Crystal; Symmetry; System; Method; Remark; E_f^eff (300 °C, stoichiometric) [eV]; Apparent activation energy of defect formation at 300 °C for a 0.2 at.% Al excess [eV]; Apparent activation energy of defect formation at 300 °C for a 0.2 at.% Ca excess [eV]
CaAl2; No. 227; interstitial Al, in an open site, not as a dumbbell, lowest such form found; PBEsol + dilute-defect thermodynamics; not checked against measurements; 2.98; 2.53; 3.52